First-principles data

CuInAsCl (space group I2_12_12_1) (under biaxial strain of +1.2% in the (001) plane) was studied in DFT (PBEsol), where its maximum distance from Cu to its first-shell neighbors equals 2.437 Å and its ε_⊥ (normal to the (001) plane) equals -1.836 %.
Hf2ZrTi2N5 (space group Imm2) (under biaxial strain of +2% in the (001) plane) was studied in PET-OMAD-S (machine-learned potential), where its energy difference ΔE with respect to the unstrained lattice equals 11.97 meV atom⁻¹ and its ⟨σ_∥⟩ (tension positive) equals 8.729 GPa.
Within PET-OMAD-S (machine-learned potential), Pt6SnSi2 (space group P-62m) is found to have a second-order elastic constant C11 of 220.9 GPa, a second-order elastic constant C12 of 264.3 GPa, a second-order elastic constant C13 of 183.4 GPa, a second-order elastic constant C33 of 209.6 GPa and a second-order elastic constant C44 of 74.76 GPa.
Within MACE-MPA-0 (machine-learned potential), NiFeCo (space group I4mm) is found to have a lowest ω_opt(Γ) (< 0 if imaginary) of 133.9 1/cm.